1. SiH3SiH2SiH2 adsorbed on the PF3-precovered (4.3 nm⁻²), Co/Si-terminated CoSi(100) surface, 1.17 nm² cell: r²SCAN+rVV10//rev-vdW-DF2 (remark: the same calculation in rev-vdW-DF2 missed its lab check on clean surfaces; an adsorbed state may be short-lived; an adsorbate has partly split; the slab's lower magnetic state isn't used) ΔΔE_ads vs. clean surface (positive = weaker binding) 3.07 eV
2. zirconium silicate in No. 141, pair made of an Al-for-Si substitution and an Y-for-Zr substitution, charge -1, spin 1/2, about Cs symmetry, nucleus: Al with 4 O at 1.70 to 1.80 Å, part of the defect, 1.8 Å from the atom with the most spin: DD-PBE0 on HSE06 geometries net spin within the atom's Voronoi cell -0.004 electrons
3. the reactant complex of the gas-phase reaction Hf(CH3O)(MeCp)2(CH3) + B(OH)(OSiH3)2 → Hf(OB(OSiH3)2)(CH3O)(MeCp)2 + CH4, singlet; second reactant: a molecular model of boron's hydroxyl; surface modeled: silica: ωB97X-D3(BJ) interatomic distance R(Hf-C) for the bond cleaved during the reaction 2.29 angstrom, Hf–C Mayer BO (bond cleaved in the reaction) 1.04, interatomic distance R(H-O) for the bond cleaved during the reaction 0.96 angstrom, H–O Mayer BO (bond cleaved in the reaction) 0.88, Hf-O bond distance (bond that forms during the reaction) 2.23 angstrom, Hf-O Mayer bond order (bond formed by the reaction) 0.38
4. HfO2 in Pca21, F on O's site next to Ti on Hf's site, charge -1, spin 1, on the O site with 3 Hf at a mean 2.10 Å, about C1 symmetry, nucleus: Hf with 7 O at 2.06 to 2.29 Å, 3.48 Å from the atom with the most spin: PBEsol on HSE06 geometries (remark: hardly checked against measurements for such a metal; the electron may be partly the host's own; the isotropic part lacks core polarization) ¹⁷⁷Hf Fermi contact hyperfine interaction 2.90 MHz, axial part (A∥ − A_iso)/2 of the ¹⁷⁷Hf hyperfine tensor 0.14 MHz
5. diamond(100)-(2×1):H, one H on each dimer atom, etch step H2O2(g) → H2O (near the surface, with no covalent bond to it) + O (on a further C and a further H), with the surface's C-H parted (the first reaction of H2O2 near the C-C back bond of (*C)2(*CH)CH), 1.01 nm² cell: r²SCAN+rVV10 (remark: this method missed its lab check on barriers; another bond may react more easily; its electronic state is in doubt) ΔE‡ relative to the adsorbed state 1.44 eV, energy of the TS referenced to the separated reactants 1.21 eV, activation energy of the reverse reaction 4.37 eV, highest overall barrier between any state and a later state on the energy profile 1.44 eV
6. Pt6 adsorbed on clean wurtzite ZnO(10-10), lowest form found, unreacted with the surface: DFT-PBEsol (remark: the same calculation in r2SCAN+rVV10 missed its lab check; the intact adatom is only metastable; rests on an intact structure that is metastable against reacting with the surface) E_b = [n E_adatom/slab − E_cluster/slab − (n − 1) E_slab]/n 1.65 eV, detachment energy of one atom to an isolated adatom 2.21 eV
7. Nb substituting for W next to P substituting for S in free-standing single-layer 2H-WS2: DFT-HSE06 (remark: such values missed their lab check) transition level ε(0/-) measured from the VBM 0.67 eV, transition level ε(0/-) measured down from the CBM 1.70 eV, charge-state transition energy E(0/-1) on the absolute vacuum scale -5.45 eV, transition level ε(-/2-) measured from the VBM 1.87 eV, transition level ε(-/2-) measured down from the CBM 0.49 eV, charge-state transition energy E(-1/-2) on the absolute vacuum scale -4.24 eV
8. CH3CHCHC* dissociating to CH2CHCHC* + H* on Al/Cu-terminated θ-CuAl2(101): harmonic transition-state theory on rev-vdW-DF2 (remark: this method missed its lab check on barriers; the surface itself rearranges) log10 of the backward rate constant in site⁻¹ s⁻¹ at 300 °C and unit coverages 4.9
9. polar orthorhombic (Pca21) Hf0.75Zr0.25O2 with Ti on 6.25% of the cation sites, stress-free, one quasi-random Hf23Zr7Ti2O64 cell, uniform polarization reversal with the polar and spacer layers swapping roles: DFT (LDA) (remark: not checked against measurements) reaction energy of polarization switching, E_final − E_initial, without dopant rearrangement -1.1 meV per formula unit, P_sp (half the switching charge along c) 57.4 μC/cm²
10. wurtzite GaN in P63mc, Be on Ga's site next to a vacancy of Ga, charge -2, spin 1, about C1 symmetry, nucleus: Ga with 4 N at 1.92 to 1.97 Å, 1.92 Å from the atom with the most spin: PBEsol on HSE06 geometries net spin within the atom's Voronoi cell -0.001 electrons
11. NiSi in Pnma, C-H pair (C off-centre on a vacant Ni site and interstitial H), MnP type structure, 96-site supercell, 2.71 Å apart, sharing 1 host neighbour, C beside 4 Si and 1 Ni, H beside 3 Ni and 2 Si: RPBE on rescaled r²SCAN geometries (remark: not checked against measurements; may include binding to the vacancy beside C; the interaction reaches far, so further shells and periodic images may matter) E_bind (> 0 attractive, < 0 repulsive) 0.063 eV
12. Si on Ru's site in amorphous Ru50Ti50, mean over sites: PBEsol on r²SCAN geometries (remark: not checked against measurements; a learned potential made the glass; sites were chosen for an easy hop of the host's atom) attractive interaction energy with a neighbouring Ru vacancy (negative if repulsive) -0.11 eV, energy barrier for hopping into an adjacent Ru vacancy 0.55 eV